GGA-PBEsol run on IrPTe in P2₁3 (remark: without LO-TO splitting) finished: highest zone-center phonon frequency = 379 cm-1